First-principles data

According to r²SCAN + spin-orbit coupling, MnKCsBr$_{4}$ [P2$_{1}$/m] has a MCA constant of 0.014 MJ/m³ and an anisotropy energy E$_{ani}$ of 0.022 meV per magnetic atom.

At the HSE06 level, MoLi$_{2}$Na$_{2}$O$_{4}$ [P-1] shows a theoretical minimum direct band gap of 1.95 eV.

According to r2SCAN, PdCaSi$_{3}$ [I4mm] has an Im ε$_{inter}$ at ħω = 3 eV of 19 and an Im ε$_{inter}$ at ħω = 5 eV of 7.3.

According to r2SCAN, Ni$_{5}$Mn$_{2}$As$_{3}$ [Cmc2$_{1}$] has a 3d orbital population per Mn atom (occupied states) of 5.6, an occupied Mn 3d band centre relative to E$_{F}$ of -3.24 eV, a 3d orbital population per Ni atom (occupied states) of 8.9, an occupied Ni 3d band centre relative to E$_{F}$ of -2.19 eV, a 4s orbital population per As atom (occupied states) of 1.6 and an occupied As 4s band centre relative to E$_{F}$ of -12.77 eV.

At the r2SCAN level, YCeLa$_{2}$N$_{4}$ [P2/m] shows an Im ε$_{inter}$ at ħω = 3 eV of 5.7 and an Im ε$_{inter}$ at ħω = 5 eV of 3.5.

At the r²SCAN+U level, VLiF$_{3}$ [R3c] shows a 3d orbital population per V atom (occupied states) of 3.4, an occupied V 3d band center relative to the valence band maximum of -1.01 eV, a 2p orbital population per F atom (occupied states) of 5.7 and an occupied F 2p band center relative to the valence band maximum of -6.64 eV.

At the r²SCAN+U level, CeCo2CmO6 [P21] shows an average partial charge on cerium by Bader partitioning of 2.40 e, an average partial charge on cobalt by Bader partitioning of 1.53 e, a ⟨q$_{Bader}$⟩(Cm) of 2.13 e and an average partial charge on oxygen by Bader partitioning of -1.27 e.

At the r2SCAN level, IrHf$_{2}$N$_{2}$ [I4/mmm] shows a 5d orbital population per Hf atom (occupied states) of 2.5, an occupied Hf 5d band centre relative to E$_{F}$ of -4.88 eV, a 5d orbital population per Ir atom (occupied states) of 7.8, an occupied Ir 5d band centre relative to E$_{F}$ of -3.87 eV, a 2p orbital population per N atom (occupied states) of 4.1 and an occupied N 2p band centre relative to E$_{F}$ of -6.00 eV.

According to r2SCAN, BiCaBa$_{2}$O$_{5}$ [Cmc2$_{1}$] has an average volume per atom of 17.5 Å^3/atom.

At the r2SCAN level, RhZr$_{3}$N [Cmcm] shows an elastic constant C$_{11}$ of 262 GPa, an elastic constant C$_{12}$ of 142 GPa, an elastic constant C$_{13}$ of 117 GPa, an elastic constant C$_{22}$ of 251 GPa, an elastic constant C$_{23}$ of 115 GPa and an elastic constant C$_{33}$ of 282 GPa.

At the r2SCAN level, SrHfTaIr2 [I-4m2] shows an absorption cross section per unit volume of a small sphere in water from 400 to 700 nm of 15 μm²/μm³ and an absorption cross section per unit volume of a small sphere in water from 700 to 1350 nm of 7.9 μm²/μm³.

At the r2SCAN level, In$_{2}$Zn$_{3}$Sc$_{3}$ [Cmcm] shows a magnetization M of 0.07 μB/atom.

At the r2SCAN level, In$_{2}$ZnLa$_{8}$ [C2/m] shows a 5d orbital population per La atom (occupied states) of 2.3, an occupied La 5d band centre relative to E$_{F}$ of -1.16 eV, a 4f orbital population per La atom (occupied states) of 0.1, an occupied La 4f band centre relative to E$_{F}$ of -0.77 eV, a 3d orbital population per Zn atom (occupied states) of 9.9 and an occupied Zn 3d band centre relative to E$_{F}$ of -7.22 eV.

At the r2SCAN level, Ni$_{3}$FeB$_{2}$ [Fmm2] (remark: metallic, and in good metals electrons carry most of the heat) shows a Pugh ratio (K/G) of 2.40, a longitudinal sound velocity of 7.06 km/s, a transverse speed of sound of 3.65 km/s, an average speed of sound of 4.09 km/s, a Debye temp. of 591 K and a κ$_{min}$ of 1.9 W/mK.

At the r2SCAN level, Mo$_{3}$W$_{4}$ [C2/m] shows a DOS at E$_{F}$ with SOC of 0.44 per eV per atom.

According to r2SCAN, PdPtGe2 [P21/m] has a 4p orbital population per Ge atom (occupied states) of 2.6 and an occupied Ge 4p band centre relative to E$_{F}$ of -4.32 eV.

According to r2SCAN, Zn$_{3}$Nb$_{3}$C [Fd-3m] has a shortest Nb–C distance of 2.17 Å and a shortest Zn–Zn bond length of 2.53 Å.

According to r2SCAN, BePd$_{2}$ [I4/mmm] has an unsigned quadrupole coupling constant (QCC) of Be of 0.059 MHz and a position of the highest-frequency peak in the beryllium NQR spectrum of 0.029 MHz.

At the r²SCAN+rVV10 level, Bi$_{2}$Y$_{4}$PSe [P2/m] shows an enthalpy of formation of -1.54 eV per atom.

According to r²SCAN+rVV10, Sn$_{2}$K$_{2}$S$_{5}$ [C2/c] has a bulk modulus B of 29.6 GPa.

According to r2SCAN, Ti$_{2}$CrLi$_{2}$S$_{6}$ [C2/m] has an enthalpy of formation of -1.47 eV per atom.

At the r2SCAN level, strontium orthogermanate [P2$_{1}$/m] shows an EFG tensor eigenvalue V$_{zz}$ for Ge of 2.21 ×10²¹ V/m², an electric field gradient asymmetry η at the germanium nucleus of 0.87, an unsigned quadrupole coupling constant (QCC) of Ge of 10.5 MHz and a position of the highest-frequency peak in the germanium NQR spectrum of 1.63 MHz.

According to r2SCAN, ScTm$_{2}$Na$_{3}$Se$_{6}$ [C2/m] has a density-of-states mass of conduction electrons of 1.5 mₑ, a 300 K effective density of conduction-band states N$_{C}$ of 4.6e+19 per cm³, an energy offset of the second conduction band from the first of 0.29 eV, a m$_{h}$* of 0.68 mₑ, a density of states effective mass of holes of 1.4 mₑ and a valence band effective density of states N$_{v}$ at 300 K of 4.3e+19 per cm³.

According to r2SCAN, Hf5Rh3 [P4/mmm] has a plasma energy ħω_p of 4.11 eV, a root mean square (RMS) electron velocity on the Fermi surface of 4.21 ×10⁵ m/s, a bulk resistivity × electron mean free path of 13.1 ×10⁻¹⁶ Ω m², a minimum unscreened plasma frequency of 2.76 eV, a maximum Drude plasma frequency of 4.64 eV and a product of bulk resistivity and mean free path (ρ$_{0λ}$) along the optimal axis of 10.6 ×10⁻¹⁶ Ω m².